| formula | symmetry | method | reflectance at 450 nm [%] | reflectance at 550 nm [%] | reflectance at 633 nm [%] | reflectance at 650 nm [%] |
|---|---|---|---|---|---|---|
| Ti2Ge3 | Cmce | r2SCAN meta-GGA | 52 | 53 | 56 | 57 |
| GaCu5 | R32 | r2SCAN meta-GGA | 60 | 74 | 83 | 84 |
| Pd2ZrSrSb2 | P-3m1 | r2SCAN meta-GGA | 40 | 41 | 47 | 46 |
| HfNb3B4 | Pmm2 | r2SCAN meta-GGA | 45 | 48 | 51 | 52 |
| Pd2Fe3 | P4/mmm | r2SCAN meta-GGA | 57 | 58 | 61 | 62 |
| Zr4BiAsP2 | P-6m2 | r2SCAN meta-GGA | 46 | 51 | 49 | 49 |
| Cu3Ir2Sc4 | P-3m1 | r2SCAN meta-GGA | 43 | 49 | 56 | 56 |
| RhScLa | P4/nmm | r2SCAN meta-GGA | 47 | 52 | 45 | 45 |